First-principles data

transition-state theory on HSE06-D3(BJ)//r2SCAN+rVV10 predicts that the reaction O-H* + ZrCp(NMe2)3 → O-Zr(C5H5)(NMe2)2* + HNMe2 (ZrCp(NMe2)3 = (cyclopentadienyl)tris(dimethylamido)zirconium) at a full inhibitor layer of (dimethylamino)trimethylsilane (bound by SiMe3(NMe2) + H* → SiC3H9* + C2H7N; 2.5 per nm²), less one molecule per cell, on a-HfO2 (6.7 OH/nm²) (A = 1.19 nm², P = 10 Pa) (remark: not checked against measurements; a higher saddle may lie on the way; an unconfirmed saddle; one patch of a glass that a learned potential made; with estimated vibrations) has a Arrhenius activation energy of the reaction from the adsorbed state (250 °C) of 0.64 eV, a log10 of the rate constant of the reaction from the adsorbed state in s⁻¹ (250 °C) of 2.9, a log10 of the reverse rate constant in s⁻¹ (250 °C) of 6.9 and a log10 of the reaction probability per collision (250 °C) of -4.5.